- ordered Cd0.5Zn0.5Sb (Pca21, #29), temperature: 600, bands: hse06, carriers: electrons, doping: 19: phonons at Γ and the response to a field (r2SCAN+rVV10) DC dielectric constant specified in the AMSET settings 30.5, ħω_po 9 meV
- Mg2HgTe3 (P31, #144), temperature: 900, bands: hse06, carriers: holes, doping: 19: phonons at Γ and the response to a field (r2SCAN) DC dielectric constant specified in the AMSET settings 10.8, ħω_po 16 meV
- SnAs2 (Pbam, #55), temperature: 900, bands: hse06, carriers: electrons, doping: 19: phonons at Γ and the response to a field (r2SCAN+rVV10) DC dielectric constant specified in the AMSET settings 15.9, ħω_po 20 meV
- LaCo4Sn3Sb9 (R3, #146): phonons at Γ and the response to a field (r2SCAN+rVV10) DC dielectric constant specified in the AMSET settings 55.3, ħω_po 16 meV
- GaSi2AsTe6 (R3, #146), temperature: 600, bands: hse06, carriers: holes, doping: 19: phonons at Γ and the response to a field (r2SCAN+rVV10) DC dielectric constant specified in the AMSET settings 31.3, ħω_po 17 meV
- sapphire (alumina), temperature: 300, bands: hse06, carriers: electrons, doping: 19: phonons at Γ and the response to a field (r2SCAN) DC dielectric constant specified in the AMSET settings 9.9, ħω_po 104 meV
- TlCuHfS3 (Cmcm, #63), temperature: 900, bands: hse06, carriers: holes, doping: 19: phonons at Γ and the response to a field (r2SCAN) DC dielectric constant specified in the AMSET settings 34.9, ħω_po 23 meV
- ScSbTe3 (C2/c, #15), temperature: 600, bands: hse06, carriers: holes, doping: 19: phonons at Γ and the response to a field (r2SCAN+rVV10) DC dielectric constant specified in the AMSET settings 25.1, ħω_po 18 meV